## FeRh2Pt (P4/mmm)
r2SCAN with spin–orbit coupling results
Fe orbital magnetic moment (spin quantization axis along c): 0.065 μB
Rh orbital magnetic moment (spin quantization axis along c): 0.033 μB
Pt orbital magnetic moment (spin quantization axis along c): 0.020 μB
μ_orb of Fe (spins ∥ a): 0.061 μB
μ_orb of Rh (spins ∥ a): 0.035 μB
μ_orb of Pt (spins ∥ a): 0.011 μB

## Ti3Mn2Cu (P4/mmm)
r2SCAN with spin–orbit coupling results
Mn orbital magnetic moment (spin quantization axis along c): 0.006 μB
μ_orb of Mn (spins ∥ a): 0.009 μB